- monoclinic ZrO2, vacancy on the O sublattice adjacent to a vacancy on the O sublattice (V(O)–V(O)), charge +1, spin 1/2, on the O site with 4 Zr at a mean 2.21 Å and the O site with 3 Zr at a mean 2.09 Å, about C1 symmetry, nucleus: Zr with 7 O at 2.06 to 2.27 Å, 3.41 Å from the atom with the most spin: PBEsol on HSE06 geometries (remark: hardly checked against measurements for such a metal; the orbital term is left out, and may be large; the isotropic part lacks core polarization) ⁹¹Zr anisotropic hyperfine coupling constant b (A∥ = a + 2b) -0.36 MHz
- HfZrO4 in Pc, Cu on Hf's site, polar orthorhombic phase, Hf and Zr in alternate (001) planes, charge +1, spin 2, about C1 symmetry, nucleus: Zr with 7 O at 2.04 to 2.30 Å, 3.62 Å from the atom with the most spin: r2SCAN on HSE06 geometries (remark: hardly checked against measurements for such a metal; this charge is never the stable one; a lower, rearranged state exists; the isotropic part lacks core polarization; in a test radical the isotropic part was over 25% off the all-electron value) ⁹¹Zr anisotropic hyperfine coupling constant b (A∥ = a + 2b) -0.72 MHz